Calculated properties

1. Zr2Al (I4/mcm, No. 140), neutral interstitial C, 24-site supercell, μ_Al at the Al-rich limit: DFT-LDA (remark: doubtful: it includes the strain energy of another functional's geometry) formation energy -0.58 eV
2. Au (Fm-3m): PET-MAD-S 1.6 (machine-learned potential) G_Hill 22.07 GPa, Young's modulus (Voigt–Reuss–Hill average) 62.33 GPa, elastic tensor component C11 140.4 GPa, elastic tensor component C12 106.7 GPa, elastic tensor component C44 26.44 GPa [lab value: shear modulus = 27.8 GPa (298 K), Young's modulus = 78 GPa (fcc), C11 = 186 GPa (fcc), C12 = 157 GPa (single crystal, 298 K, adiabatic), C44 = 42 GPa (fcc)]
3. FeCoPt2 (P4mm, No. 99): DFT (PBEsol) V/N 13.1 Å3/atom
4. cubic Mg2Sn, (110) slab, thickness t = 11.9 Å: DFT (r2SCAN) surface energy σ 0.69 J m-2
5. WMoSi4 (Cmmm), (010) surface, 11.7 Å film: DFT (PBE) (remark: doubtful: it includes the strain energy of another functional's geometry) surface energy σ 2.44 J m-2
6. WZ InP, (11-20) slab, thickness t = 8.3 Å: HSE06@PBE electron affinity 3.65 eV [lab value: InP (zincblende, F-43m): electron affinity = 4.5 eV (298 K)]
7. rhombohedral Sb2Se3 (R-3m, No. 166), isolated sheet, 3L: r2SCAN+D3(BJ) energy of cleavage 0.33 J m-2
8. ordered Sb2Se1.5Te1.5 (C2/m, No. 12), (010) slab, thickness t = 6.2 Å: DFT-LDA (remark: doubtful: it includes the strain energy of another functional's geometry) surface energy σ 0.58 J m-2